First-principles data

Crystal; System; Method; Remark; Result
N(ads) on the Rh (100) facet; the most weakly bound atom of an adsorbed layer of 5.2 N atoms/nm² (3 per cell), with the others left on the surface, most stable site; rev-vdW-DF2; -; "z(N) − z(top atoms of clean surface) 0.82 Å; distance between N and the closest Rh atom 2.01 Å; distance from N to its nearest N neighbor in the adlayer 3.81 Å; atoms-in-molecules (AIM) charge of nitrogen -0.76 e"
atomic N on the Si-terminated C49-TiSi2(021) surface; axes a < c < b, the most weakly bound atom of an adsorbed layer of 9.8 N atoms/nm² (8 per cell), with the others left on the surface, most stable site; rev-vdW-DF2; "the real surface would probably be partly covered by its own adatoms; the layer reconstructs the surface, and other reconstructions may be lower; metastable, as a structure with one of the layer's atoms under the surface lies lower"; "z(N) − z(top atoms of clean surface) 0.10 Å; distance between N and the closest Si atom 1.75 Å; distance between N and the closest Ti atom 1.89 Å; distance from N to its nearest N neighbor in the adlayer 2.63 Å; atoms-in-molecules (AIM) charge of nitrogen -1.63 e"